Simulation summary

According to GGA-PBE, a gallium-on-silicon substitution in As4Be2GeSi (I-4, No. 82) (1 in every 5 substituted) has a calculated largest gap near EF of 0.566 eV and a calculated HOMO-LUMO energy gap ΔEHL of 0.000 eV.

At the rev-vdW-DF2 level, a neutral germanium antisite on the antimony site (site 2 of 2) in a sheet of GeSb2Se4 (28-site supercell) shows a calculated largest gap near EF of 0.346 eV and a calculated HOMO-LUMO energy gap ΔEHL of 0.000 eV.